With HSE, we obtain for the lutetium–lithium complex (Lu_Hf–Li_i) in monoclinic HfO2 (P2_1/c, #14) (charge +1, spin 1/2, about C1 symmetry, nucleus: O with 1 Li at 1.80 Å, 2 Hf at 2.05 to 2.16 Å and 1 Lu at 2.21 Å, 2.82 Å from the atom with the most spin) an isotropic hyperfine parameter a for ¹⁷O of -9.74 MHz, an electron–nuclear dipolar coupling constant T for ¹⁷O (A∥ = A_iso + 2T) of -7.36 MHz, a net unpaired spin inside the atomic Voronoi polyhedron of 0.041 electrons, a s-projected spin magnetization within the atom's PAW sphere of 0.002 electrons and a net p-electron spin within the atom's projector augmented-wave sphere of 0.037 electrons. With r2SCAN on HSE06 geometries, we obtain for the lanthanum–hydrogen complex (La_Al–H_i) in α-Al2O3 (charge 0, spin 1/2, about C1 symmetry, nucleus: O with 3 Al at 1.82 to 1.94 Å, 1 H at 1.97 Å and 1 La at 2.15 Å, 1.97 Å from the atom with the most spin) (remark: this charge is never the stable one; in a test radical the isotropic part was over 25% off the all-electron value) an isotropic hyperfine parameter a for ¹⁷O of -53.6 MHz and an electron–nuclear dipolar coupling constant T for ¹⁷O (A∥ = A_iso + 2T) of -8.83 MHz.